Calculated properties

[r²SCAN+rVV10] NH2 on non-crystalline SiO2 with 2.1 O–SiMe3 and 2.1 OH per nm², coverage 0.69 per nm², intact (remark: not checked against measurements; distant slab atoms move, so it may depend on the cell's size; one small patch, and a learned potential made the glass; the surface is metastable, as it has a lower form; at best metastable, as a reacted form is lower in r2SCAN+rVV10): Ead (negative values indicate attraction to the surface) = -0.62 eV
[RPBE//rev-vdW-DF2] CO* on O-precovered Ir(211), 3.7 O nm⁻², 1.09 nm² cell (remark: the same calculation in rev-vdW-DF2 missed its lab check on clean surfaces): adsorption energy, with more negative values meaning stronger binding = -1.60 eV, change in adsorption energy relative to the clean surface (positive = weaker binding) = 0.54 eV
[ωB97M-V//r²SCAN+rVV10] CHF3 on F-terminated monoclinic HfO2(-111), 18.3 F per nm², coverage 0.76 per nm², intact (remark: not checked against measurements; the surface is metastable, as it has a lower form): Ead (negative values indicate attraction to the surface) = -0.42 eV
[ωB97M-V//r²SCAN+rVV10] Hf(OtBu)4 adsorbed on hydroxylated α-Al2O3(0001), with 15.3 bridging OH per nm², coverage 0.73 per nm², intact (remark: not checked against measurements): Ead (negative values indicate attraction to the surface) = -1.22 eV
[RPA+rSE@PBEsol//r²SCAN+rVV10] Mo(CO)6 adsorbed on Si(100)-(2×1), with one OH and one H on each dimer, and every OH on the same side of the row, coverage 0.85 per nm², intact (remark: not checked against measurements): Ead (negative values indicate attraction to the surface) = -0.49 eV
[vdW-DF2] TiBr4 on the bare copper (111) surface, coverage 1.14 per nm², intact (remark: the same calculation in r2SCAN+rVV10 missed its lab check): Ead (negative values indicate attraction to the surface) = -0.27 eV
[RPBE//rev-vdW-DF2] MoO2F on Mo(321) (remark: the same calculation in rev-vdW-DF2 missed its lab check): adsorption energy, with more negative values meaning stronger binding = -4.69 eV, formation energy relative to Mo(s), HF(g), H2O(g) and H2(g) = -3.32 eV
[r²SCAN+rVV10//rev-vdW-DF2] Si2H6/TiSi2(021) adsorption system (C49 phase, Si outermost layer, axes ordered a < c < b) (remark: the same calculation in rev-vdW-DF2 missed its lab check): adsorption energy, with more negative values meaning stronger binding = -0.34 eV, E_f (vs. SiH4(g), H2(g)) = -0.22 eV
[r²SCAN+rVV10] atomic Cl adsorbed on bare amorphous InGaZnO4, coverage 0.86 per nm² (remark: not checked against measurements; the gap nearly closes, so it's sensitive to the cell and method; one small patch, and a learned potential made the glass): Ead (negative values indicate attraction to the surface) = -2.04 eV, adsorption energy referenced to half a gas-phase Cl2 molecule = -0.73 eV
[RPBE-D3//r²SCAN+rVV10] atomic N adsorbed on bare anatase TiO2(101), coverage 0.86 per nm² (remark: not checked against measurements): Ead (negative values indicate attraction to the surface) = -1.83 eV, adsorption energy referenced to half a gas-phase N2 molecule = 3.23 eV
[optB88-vdW//rev-vdW-DF2] AlCl on Rh(211) (remark: the same calculation in rev-vdW-DF2 missed its lab check): adsorption energy, with more negative values meaning stronger binding = -3.96 eV, formation energy with Al(s), HCl(g) and H2(g) as reference states = -3.76 eV
[RPBE-D3//r²SCAN+rVV10] trisilylamine adsorbed on bare Si0.5Ge0.5(100), with buckled dimers (p(2×2)), coverage 0.82 per nm², intact (remark: the same calculation in r2SCAN+rVV10 missed its lab check; one random arrangement of the alloy; at best metastable, as a reacted form is lower in r2SCAN+rVV10): Ead (negative values indicate attraction to the surface) = -0.59 eV
[rev-vdW-DF2] SiMeCl3 adsorbed on Ru(0001), with a full layer of H in fcc hollows, coverage 0.99 per nm², intact (remark: not checked against measurements): Ead (negative values indicate attraction to the surface) = -0.37 eV
[optB88-vdW//rev-vdW-DF2] NiCp2 adsorbed on Ni/Si-terminated NiSi(111) precovered with 2.6 Si per nm², 1.54 nm² cell (remark: the same calculation in rev-vdW-DF2 missed its lab check on clean surfaces): adsorption energy, with more negative values meaning stronger binding = -1.61 eV, change in adsorption energy relative to the clean surface (positive = weaker binding) = 0.30 eV
[rev-vdW-DF2] Ru(chd)(CO)3 adsorbed on Al-terminated RuAl(100), chd: 1,3-cyclohexadiene (remark: this method missed its lab check; an adsorbed state has a lower form, perhaps behind a barrier): adsorption energy, with more negative values meaning stronger binding = -1.24 eV, formation energy relative to Ru(s), CH4(g), H2O(g) and H2(g) = 10.77 eV
[optB88-vdW//rev-vdW-DF2] SiI3OC(CH3)(CHC(CH3)(O)) adsorbed on Si-terminated CoSi2(111) (remark: the same calculation in rev-vdW-DF2 missed its lab check; a lower, chelated state may have been missed): adsorption energy, with more negative values meaning stronger binding = -1.48 eV, formation energy with respect to gaseous CH4, H2O, SiH4, HI and H2 = 1.22 eV